Calculated properties

formula; symmetry; functional; result
Ag1 Ba1 Pt1 Sn2; P4/nmm; DFT-r2SCAN; total DOS at the Fermi energy calculated with SOC 0.45 per eV per atom
Al1 Mo1 Ru2; P4/mmm; DFT-r2SCAN; "abs. cross section per particle volume (small sphere in water, 400–700 nm) 8.4 μm²/μm³; abs. cross section per particle volume (small sphere in water, 700–1350 nm) 3.7 μm²/μm³"
Cu1 Ga1 Y1; C2/m; DFT-r2SCAN; "hyperbolic bandwidth 0.00 eV; average imaginary part of the interband relative permittivity (800–2500 nm) 35"
Ag1 O4 Rb1 Se1; P63; r2SCAN shifted to the HSE06 gap; "n∞ 1.67; optical permittivity ε_opt 2.80; refractive index at 589 nm 1.70; zero-frequency electronic birefringence Δn(0) 0.006; birefringence Δn at 589 nm 0.007; constringence 39"